DFT results

When AgYGe₂ [P2₁/m, monoclinic] is calculated with r²SCAN, the dNN(Ge–Ge) is 2.44 Å, the nearest-neighbour bond length d(Ag–Ge) is 2.65 Å and the nearest-neighbour bond length d(Y–Ge) is 2.90 Å.
We ran r²SCAN shifted to the HSE06 gap on CuYPbS₃ [Pnma, orthorhombic] and found that its theoretical blueshift of the absorption onset from the bandgap is 0.12 eV, its direct absorption onset at α = 10 μm⁻¹ is 3.16 eV, its coefficient of direct absorption for 589 nm light is 0.00 per μm and its theoretical maximum power conversion efficiency of a 0.5 μm thick solar cell from direct absorption is 9.3 %.
We ran r²SCAN on ULi₃S₄ [P2/c, monoclinic] and found that its 6d-projected electron count per U site in the occupied bands is 2.7, its 5f-projected electron count per U site in the occupied bands is 2.8, its mean energy of the filled uranium 5f states measured from the valence band edge is -0.91 eV, its 3p-projected electron count per S site in the occupied bands is 4.7 and its mean energy of the filled sulfur 3p states measured from the valence band edge is -1.98 eV.
When YPbCsI₆ [P312, trigonal] is calculated with r²SCAN+rVV10, the electron effective mass mn* (density of states) is 6.6 m_0, the NC (300 K) is 4.3e+20 cm⁻³, the ΔE to next CB is 0.04 eV, the mh is 4.0 m_0, the hole DOS effective mass is 4.3 m_0 and the effective valence band density of states (300 K) is 2.2e+20 cm⁻³.
When V₂MnNa₂Se₆ [C2/m, monoclinic] is calculated with r²SCAN, the nearest-neighbour bond length d(V–Se) is 2.48 Å, the nearest-neighbour bond length d(Mn–Se) is 2.50 Å and the nearest-neighbour bond length d(Na–Se) is 2.92 Å.
When ordered ScI₀.₅Br₁.₅ [C2/m, monoclinic] is calculated with r²SCAN+rVV10, the in-plane conduction-band effective mass is 2.0 m_0, the electron effective mass mn* (density of states) is 6.7 m_0, the NC (300 K) is 4.4e+20 cm⁻³, the energy offset of the next same-spin conduction band is 0.06 eV, the mh is 3.8 m_0 and the in-plane hole mass is 3.4 m_0.
When Al₄PbBaO₈ [Imm2, orthorhombic] is calculated with HSE, the theoretical smallest direct band-gap energy Eg,dir is 5.74 eV, the theoretical band gap with SOC is 5.16 eV and the theoretical lowest direct bandgap including spin-orbit interaction is 5.19 eV.
When ZnFe₆Ge [P6̄m2, hexagonal] is calculated with r²SCAN, the heat of formation is -0.01 eV per atom.
When PuU₃Rb₄O₁₂ [C2/m, monoclinic] is calculated with r²SCAN+U, the heat of formation is -3.08 eV per atom.
When Au₄MgSc₂Sr [R3̄m, rhombohedral] is calculated with r²SCAN, the CIELAB lightness is 81, the CIE 1976 a* coordinate is 1, the yellowness (b*) is 11 and the CIELAB chroma is 11.
When PrSmCl3 [C2/m] is calculated with r²SCAN+rVV10, the nearest-neighbour bond length d(Sm–Cl) is 2.80 Å and the nearest-neighbour bond length d(Pr–Cl) is 2.81 Å.
When SrCaMn2O6 [Cmmm] is calculated with r²SCAN+U, the magnitude of CQ(Ca) is 2.78 MHz, the highest-frequency Ca NQR line is 0.592 MHz, the Mn-site Vzz is -1.33 ×10²¹ V/m², the EFG asymmetry (Mn) is 0.22, the magnitude of CQ(Mn) is 10.6 MHz and the highest-frequency Mn NQR line is 3.16 MHz.